Cu2GaAlSe4 in I-4 was studied in HSE06, where its theoretical min. direct gap equals 1.79 eV, its density equals 5.08 g cm⁻³ and its signed distance to the hull of all other phases (positive above) equals 1 meV per atom.
Within HSE06, Ga2GeTe in #122 is found to have a theoretical min. direct gap of 1.03 eV.
Within HSEsol, In3AsS3 in #8 is found to have a theoretical min. direct gap of 1.26 eV, a bandgap calculated with spin–orbit coupling (SOC) of 1.17 eV, a density of 4.48 g cm⁻³ and a signed distance to the hull of all other phases (positive above) of 60 meV per atom.
sodalite-type Sr4Al6O12S was studied in HSE06, where its theoretical min. direct gap equals 4.45 eV and its bandgap calculated with spin–orbit coupling (SOC) equals 4.44 eV.